Simulation summary

Y2AlSn2 [Immm]; r2SCAN; Al–Sn nearest-neighbor distance 2.82 Å; Y–Sn nearest-neighbor distance 3.16 Å
potassium gallium tungsten oxide KGaW<sub>2</sub>O<sub>8</sub> [P-3m1]; r2SCAN; W–O nearest-neighbor distance 1.74 Å; Ga–O nearest-neighbor distance 1.95 Å; K–O nearest-neighbor distance 2.83 Å
La3Co7Al2 [R-3m]; r2SCAN; Co–Al nearest-neighbor distance 2.45 Å; smallest cobalt–cobalt separation d<sub>min</sub> 2.50 Å; La–Co nearest-neighbor distance 3.00 Å; La–Al nearest-neighbor distance 3.08 Å
rubidium actinium indium oxide Rb<sub>3</sub>Ac<sub>2</sub>InO<sub>6</sub> [C2/m]; r2SCAN; In–O nearest-neighbor distance 2.29 Å; Ac–O nearest-neighbor distance 2.53 Å; Rb–O nearest-neighbor distance 2.87 Å
thallium magnesium neptunium selenide Tl<sub>2</sub>MgNpSe<sub>4</sub> [P2/m]; r2SCAN+rVV10; Mg–Se nearest-neighbor distance 2.79 Å; Np–Se nearest-neighbor distance 2.79 Å; Tl–Se nearest-neighbor distance 3.25 Å
intermetallic Hf<sub>2</sub>FeAl<sub>3</sub> [P6<sub>3</sub>/mmc]; r2SCAN; Fe–Al nearest-neighbor distance 2.58 Å; Hf–Al nearest-neighbor distance 3.00 Å
strontium yttrium sulfide SrY<sub>2</sub>S<sub>4</sub> [I-42d]; r2SCAN; Y–S nearest-neighbor distance 2.74 Å; Sr–S nearest-neighbor distance 2.90 Å
intermetallic V<sub>2</sub>W<sub>3</sub>Cr<sub>2</sub> [R-3m]; r2SCAN; V–Cr nearest-neighbor distance 2.57 Å; W–Cr nearest-neighbor distance 2.61 Å; smallest tungsten–tungsten separation d<sub>min</sub> 2.61 Å
scandium titanium rhodium boride Sc<sub>2</sub>TiRh<sub>5</sub>B<sub>2</sub> [P4/mbm]; r2SCAN; Rh–B nearest-neighbor distance 2.20 Å; Ti–Rh nearest-neighbor distance 2.63 Å; Sc–B nearest-neighbor distance 2.66 Å
CuHo3SiSe7 [#173]; r2SCAN; Si–Se nearest-neighbor distance 2.26 Å; Cu–Se nearest-neighbor distance 2.34 Å; Ho–Se nearest-neighbor distance 2.84 Å
C<sub>6</sub>H<sub>4</sub>F<sub>3</sub>N [P2<sub>1</sub>2<sub>1</sub>2<sub>1</sub>]; r2SCAN+rVV10; H–N nearest-neighbor distance 1.01 Å; C–H nearest-neighbor distance 1.08 Å; C–F nearest-neighbor distance 1.35 Å; C–N nearest-neighbor distance 1.38 Å
Y3CuSn3 [C2/m]; r2SCAN; Cu–Sn nearest-neighbor distance 2.61 Å; smallest tin–tin separation d<sub>min</sub> 2.98 Å; Y–Sn nearest-neighbor distance 3.04 Å
magnesium aluminum boride MgAl<sub>2</sub>B<sub>6</sub> [P6/mmm]; r2SCAN; smallest boron–boron separation d<sub>min</sub> 1.72 Å; Al–B nearest-neighbor distance 2.40 Å; Mg–B nearest-neighbor distance 2.41 Å
intermetallic Sc<sub>2</sub>NiPt<sub>3</sub>Ga<sub>2</sub> [P3m1]; r2SCAN; Ni–Ga nearest-neighbor distance 2.51 Å; Pt–Ga nearest-neighbor distance 2.55 Å; Sc–Pt nearest-neighbor distance 2.75 Å; Sc–Ni nearest-neighbor distance 2.78 Å
intermetallic Rh<sub>2</sub>NbIn [I4/mmm]; r2SCAN; Rh–In nearest-neighbor distance 2.79 Å; Rh–Nb nearest-neighbor distance 2.79 Å
scandium cobalt boride ScCo<sub>4</sub>B [P6/mmm]; r2SCAN; Co–B nearest-neighbor distance 2.03 Å; smallest cobalt–cobalt separation d<sub>min</sub> 2.39 Å; Sc–B nearest-neighbor distance 2.81 Å; Sc–Co nearest-neighbor distance 2.81 Å
C<sub>12</sub>H<sub>12</sub>BN<sub>8</sub>O<sub>4</sub>PbRe [P-1]; r2SCAN+rVV10; C–H nearest-neighbor distance 1.07 Å; C–N nearest-neighbor distance 1.32 Å; B–N nearest-neighbor distance 1.54 Å; Re–O nearest-neighbor distance 1.72 Å; Pb–N nearest-neighbor distance 2.43 Å
Ca2FeIr3Ge4 [P-4m2]; r2SCAN; Ir–Ge nearest-neighbor distance 2.47 Å; Fe–Ge nearest-neighbor distance 2.49 Å; Ca–Ge nearest-neighbor distance 3.16 Å
cerium tin iodide CeSn<sub>2</sub>I<sub>8</sub> [C2/m]; r2SCAN+rVV10; Sn–I nearest-neighbor distance 2.80 Å; Ce–I nearest-neighbor distance 3.01 Å
intermetallic La<sub>4</sub>Ir<sub>3</sub>Cu [Pmm2]; r2SCAN; Ir–Cu nearest-neighbor distance 2.65 Å; La–Ir nearest-neighbor distance 2.90 Å
intermetallic Pd<sub>2</sub>Pt<sub>5</sub>Al [Pbam]; r2SCAN; Pt–Al nearest-neighbor distance 2.69 Å; Pd–Pt nearest-neighbor distance 2.71 Å
Tl<sub>4</sub>OF<sub>2</sub> [I-42m]; r2SCAN+rVV10; Tl–O nearest-neighbor distance 2.39 Å; Tl–F nearest-neighbor distance 2.61 Å
CoTi5N6 [C2/m]; r2SCAN; Ti–N nearest-neighbor distance 2.08 Å; Co–N nearest-neighbor distance 2.14 Å
intermetallic Zr<sub>12</sub>Co<sub>6</sub>Sn [Im-3]; r2SCAN; Zr–Co nearest-neighbor distance 2.38 Å; Zr–Sn nearest-neighbor distance 3.21 Å